Computed values

When methanethiol adsorbed on amorphous SiO2 with 4.1 OH per nm² (1.45 nm² cell) is calculated with transition-state theory on optB88-vdW//r2SCAN+rVV10 (remark: not checked against measurements; one patch of a glass that a learned potential made; the slab has a lower form), the activation energy for molecular desorption from the Arrhenius equation at 250 °C is 0.67 eV, the log10(k$_{des}$/s⁻¹) for molecular desorption at 150 °C is 7.5, the log10(k$_{des}$/s⁻¹) for molecular desorption at 250 °C is 9.1, the log10(k$_{des}$/s⁻¹) for molecular desorption at 350 °C is 10.1 and the log10(k$_{des}$/s⁻¹) for molecular desorption at 450 °C is 10.8.